First-principles data

Compound  Symmetry  System  Functional  Remark  Magnetic-ion share of the DMFT DOS at the gap edge where that share is smaller (0 if gapless or if a wide band sets the gap) [%]
chromium borate  R-3c  double counting: following, kelvin: 600  r2SCAN+DMFT at 600 K  -  83
Ba2Nb5O12V3  Cmmm  double counting: fixed, kelvin: 600  r2SCAN+DMFT at 600 K with a fixed double counting  -  0.00
silver(II) oxide  P42/mmc  double counting: following, kelvin: 600  r2SCAN+DMFT at 600 K  -  0.00
SmMoO3  Pnma  double counting: following, kelvin: 600  r2SCAN+DMFT at 600 K  4f levels left out  77